Compound & Symmetry & System & Functional & Surface formation energy [J m⁻²] \\
\hline
Ba$_{2}$SrPd$_{2}$ & R-3, no. 148 & (11-20) slab & DFT-r2SCAN & 0.47 \\